{"compound": "monoclinic C14H18Cl2N2PdS2", "space_group": "P21/c", "method": "r2SCAN+rVV10 shifted to the HSE06 gap", "calculated onset–gap separation (E_onset − E_gap) [eV]": 0.08, "direct absorption edge (α = 10 μm⁻¹) [eV]": 2.71, "direct absorption coefficient at 589 nm [per μm]": 0.00, "ideal solar cell efficiency for a 0.5 μm thick absorber with direct absorption only [%]": 6.3}
{"compound": "Ca5Ge5Si2", "space_group": "C2/m", "method": "r²SCAN", "absorption cross section per particle volume (C_abs/V) for a small sphere immersed in water, 400 to 700 nm [μm²/μm³]": 15, "absorption cross section per particle volume (C_abs/V) for a small sphere immersed in water, 700 to 1350 nm [μm²/μm³]": 6.9}
{"compound": "rhombohedral hafnium bismuth arsenide (Hf2BiAs)", "space_group": "R3m", "method": "r²SCAN", "solar absorptance of an opaque sample [%]": 47, "luminous transmittance T_lum for a 10 nm thin film [%]": 21, "hyperbolic bandwidth [eV]": 0.00, "mean imaginary part of the interband dielectric function from 800 to 2500 nm": 39}
{"compound": "hexagonal scandium nickel silicide (ScNi3Si2)", "space_group": "P6/mmm", "method": "r²SCAN", "remark": "metallic, and in good metals electrons carry most of the heat", "B/G": 1.75, "v_l [km s⁻¹]": 7.23, "shear-wave speed c_s [km s⁻¹]": 4.12, "average speed of sound [km s⁻¹]": 4.58, "T_D [K]": 582, "minimal lattice thermal conductivity (k_min) [W/(m·K)]": 1.6}